Formula, Space group, Case, Method, Remark, Result
Mg5Pd, P4/mmm, "neutral Pd vacancy, 24-atom cell", r2SCAN, -, average displacement of first-nearest-neighbor atoms away from the defect site -0.028 Å; maximum host-atom displacement Δr_max 0.034 Å
Au8Ge, "I4/mmm, #139", -, r2SCAN, doubtful, density of states N(E) averaged over approximately EF ± 0.2 eV 0.293 states/eV per atom